Calculated properties

Task: estimate the LAK on r2SCAN geometries result for a Ga atom (bonded to 5 O; 3.62 Å from the defect) at an O vacancy (charge +2; the missing O was bonded to 3 Ga; nearest metals Ga at 1.6 Å, Ga at 2.0 Å, Ga at 2.1 Å, In at 2.9 Å and Ga at 3.6 Å) in amorphous In-Ga oxide (In:Ga = 1:5) (remark: such values missed their lab check; a learned potential made the glass).
Answer: ⁷¹Ga quadrupole coupling C_Q (eQV_zz/h) -18.6 MHz